DFT results

MACE-MPA-0 (machine-learned potential) predicts that NiCoB2 [P2_1/m] has an average volume per atom of 7.9 A^3/atom.